DFT results

compound, case, functional, remark, result
dissociation of adsorbed RhF6 into adsorbed RhF5 and adsorbed F on the Si-terminated (011) surface of MnP-type RhSi (b < a < c setting) precovered with 20.2 Rh per nm², simulation cell of 1.58 nm² in the surface plane, optB88-vdW//rev-vdW-DF2, the same calculation in rev-vdW-DF2 missed its lab check on clean surfaces' barriers, "energy of the transition state relative to the gas-phase reactant -5.45 eV; energy of the transition state less that on the clean surface, both relative to the gas 0.96 eV"
cleavage of NbBr5* into NbBr4* + Br* on a NbSi2(10-12) slab terminated by Si and pre-covered by 3.3 N(CH3)2 per nm², simulation cell of 1.53 nm² in the surface plane, rev-vdW-DF2, this method missed its lab check on clean surfaces' barriers; the saddle has no imaginary mode on a rigid slab; the search may have missed a lower arrangement of the layer, "energy of the transition state relative to the gas-phase reactant -2.38 eV; energy of the transition state less that on the clean surface, both relative to the gas 0.38 eV"
"SiH2I2* → SiHI2* + H* on F-precovered, Si-terminated tetragonal MoSi2(112) (14.5 F/nm²)", simulation cell of 1.24 nm² in the surface plane, optB88-vdW//rev-vdW-DF2, "the same calculation in rev-vdW-DF2 missed its lab check on clean surfaces' barriers; the layer has a lower arrangement that the search missed; the surface itself rearranges; the layer rearranges into a higher form than its reference, and a lower one may exist; may include a further rebuilding of the surface", energy of the transition state relative to the gas-phase reactant 0.74 eV
CH3CH2OH* → CH3CH2O* + H* on EtCp-precovered Mo(110) (2.3 EtCp/nm²), simulation cell of 1.75 nm² in the surface plane, rev-vdW-DF2, this method missed its lab check on clean surfaces' barriers; any barrier to entering the layer is left out, energy of the transition state relative to the gas-phase reactant -0.32 eV
reaction Ru(C2H5)Cp(CO)2* → Ru(cyclo[CCHCHCHCH])(C2H5)(CO)2* + H* on Ru(10-15) precovered with 8.9 O per nm², simulation cell of 1.69 nm² in the surface plane, rev-vdW-DF2, "this method missed its lab check on clean surfaces' barriers; the layer has a lower arrangement that the search missed; the layer rearranges into a higher form than its reference, and a lower one may exist; the search may have missed a lower arrangement of the layer", energy of the transition state relative to the gas-phase reactant -1.24 eV
reaction Ir(MeCp)(cod)* → Ir(cod)* + (MeCp)* on Ir(111) precovered with 7.4 O per nm², "1.61 nm² cell, cod: 1,5-cyclooctadiene", RPBE//rev-vdW-DF2, any barrier to entering the layer is left out; DFT didn't follow the whole path, energy of the transition state relative to the gas-phase reactant 2.01 eV
formation of SiHI2* and H* from SiH2I2* on the Ni/Si-terminated NiSi(111) slab with Cl preadsorbed at an areal density of 6.9 nm⁻², simulation cell of 1.16 nm² in the surface plane, optB88-vdW//rev-vdW-DF2, the same calculation in rev-vdW-DF2 missed its lab check on clean surfaces' barriers, energy of the transition state relative to the gas-phase reactant 0.36 eV
"dissociation of one N(CH3)2 ligand from adsorbed Al(N(CH3)2)3, giving Al(N(CH3)2)2* and N(CH3)2*, on Al/Sc-terminated Al3Sc(111) at an I precoverage of 5.4 nm⁻²", simulation cell of 2.03 nm² in the surface plane, optB88-vdW//rev-vdW-DF2, the same calculation in rev-vdW-DF2 missed its lab check on clean surfaces' barriers; any barrier to entering the layer is left out, energy of the transition state relative to the gas-phase reactant -0.04 eV
CH3CH2OH* → CH3CH2O* + H* on Cp-precovered Rh(111) (1.9 Cp/nm²), simulation cell of 1.57 nm² in the surface plane, RPBE//rev-vdW-DF2, any barrier to entering the layer is left out, energy of the transition state relative to the gas-phase reactant 1.09 eV
bond scission in RuCl4* yielding RuCl3* + Cl* on Al-terminated RuAl(100) after adsorption of an additional 14.9 Al atoms nm⁻², simulation cell of 1.07 nm² in the surface plane, optB88-vdW//rev-vdW-DF2, the same calculation in rev-vdW-DF2 missed its lab check on clean surfaces' barriers; the saddle has no imaginary mode on a rigid slab; the layer is metastable; the saddle is mainly another motion than the bond's breaking, "energy of the transition state relative to the gas-phase reactant -5.78 eV; energy of the transition state less that on the clean surface, both relative to the gas 0.69 eV"
reaction SiH2I2* → SiH2I* + I* on Si-terminated CoSi2(111) precovered with 3.4 acac per nm², "1.49 nm² cell, acac: acetylacetonate", RPBE//rev-vdW-DF2, "the layer has a lower arrangement that the search missed; the surface itself rearranges; counts from the reactant's rearranged layer; the top may be too high, as its layer is in a higher form than the reactant's; the barrier may be too low, as DFT didn't follow the whole path; a lower path may have been missed", energy of the transition state relative to the gas-phase reactant 2.86 eV
reaction AlH3(N(CH3)3)* → AlH3* + N(CH3)3* on Al-terminated Al3Ta(110) precovered with 15.1 F per nm², simulation cell of 1.4 nm² in the surface plane, RPBE//rev-vdW-DF2, "the layer has a lower arrangement that the search missed; the surface itself rearranges; counts from the reactant's rearranged layer; the top may be too high, as its layer is in a higher form than the reactant's; the search may have missed a lower arrangement of the layer; may include a further rebuilding of the surface; any barrier to entering the layer is left out; only an estimate, as no saddle converged", energy of the transition state relative to the gas-phase reactant 0.20 eV
elementary step SiHCl3* → SiHCl2* + Cl* on tetragonal WSi2(112) (Si termination) with CO pre-adsorbed at 9.6 per nm², simulation cell of 1.24 nm² in the surface plane, r2SCAN+rVV10//rev-vdW-DF2, "the same calculation in rev-vdW-DF2 missed its lab check on clean surfaces' barriers; the layer has a lower arrangement that the search missed; the surface itself rearranges; counts from the reactant's rearranged layer; the top may be too high, as its layer is in a higher form than the reactant's; the search may have missed a lower arrangement of the layer; may include a further rebuilding of the surface; the layer is metastable", energy of the transition state relative to the gas-phase reactant 0.81 eV
reaction Co(iPr-dad)2* → Co(CH3CH(CH3)NCHCNCH(CH3)CH3)(iPr-dad)* + H* on Co/Si-terminated CoSi(100) precovered with 10.2 H per nm², "1.56 nm² cell, iPr-dad: 1,4-diisopropyl-1,4-diazabutadiene", optB88-vdW//rev-vdW-DF2, the same calculation in rev-vdW-DF2 missed its lab check on clean surfaces' barriers; any barrier to entering the layer is left out, energy of the transition state relative to the gas-phase reactant 0.11 eV
surface reaction SiBr2I2_ads → SiBr2I_ads + I_ads on C54-type TiSi2(131) terminated by both Si and Ti atoms (axis convention a < b < c), -, r2SCAN+rVV10//rev-vdW-DF2, the same calculation in rev-vdW-DF2 missed its lab check; it probably has a faster way to split; a reactant or product has no intact minimum; further bonds break past the saddle, energy of the transition state relative to the gas-phase reactant -2.63 eV
reaction Ni(CH2CHCH2)(Cp)* → Ni(cyclo[CCHCHCHCH])(CH2CHCH2)* + H* on Ni-terminated δ-Ni2Si(100) (axes b < a < c) precovered with 1.9 CH2CHCH2 per nm², simulation cell of 1.05 nm² in the surface plane, r2SCAN+rVV10//rev-vdW-DF2, "the same calculation in rev-vdW-DF2 missed its lab check on clean surfaces' barriers; the barrier may be too high, as the path starts above the reactants' lowest state", energy of the transition state relative to the gas-phase reactant -1.03 eV